Computed values

| crystal | space group | case | theory | third-order anharmonic force in classically sampled thermal configurations as a percent of the harmonic force | percent of heat-carrying phonon scattering due to four-phonon processes | percentage contribution of tunneling to thermal conductivity |
|---|---|---|---|---|---|---|
| MgZn2S3 | #36 | 600 K | r2SCAN | 29 | 18 | 3 |
| boron nitride | #187 | 300 K | r2SCAN+rVV10 | 9 | 10 | 0.00 |
| xenotime ytterbium phosphate | - | 600 K | r2SCAN | 18 | 12 | 6 |
| germanium monosulfide | #156 | 300 K | r2SCAN+rVV10 | 17 | 10 | 0.00 |